Calculated properties

formula; symmetry; method; log-log slope of magnetic moment versus volume; B [GPa]
Cr8Ru; I4/mmm; r2SCAN; 1.75; 128
AuBa₃In₂Sr₃; #189; r2SCAN; 1.00; 19.8
ordered LaGe₀.₇₅Si₀.₂₅; #25; r2SCAN; 0.06; 67.2
Co₄RhSc₅; #123; r2SCAN; 2.01; 109
ordered BaGa₀.₅Al₁.₅; #25; r2SCAN; -1.95; 37.8
Fe₁₂Gd₂P₇; #6; r2SCAN; 1.31; 116
NiPt₆Sc; #123; r2SCAN; 1.77; 225
Ba₃MnMo₂O₉; #5; r2SCAN+U; 0.31; 132
SbTi₃; #63; r2SCAN; 4.60; 117
VCrAs4; Cm; r2SCAN; 3.10; 94.4
AlNb₄Ti₄; #69; r2SCAN; 2.58; 125
FeNiSb4; P2/m; r2SCAN; 5.03; 72.6
B₃MnNb; #63; r2SCAN; 1.74; 258
La₅Mg₆Y; #65; r2SCAN; 3.52; 35.0
CrSe₆V₃; #2; r2SCAN; 0.52; 60.5
Ti2V3Fe; R-3m; r2SCAN; 24.3; 169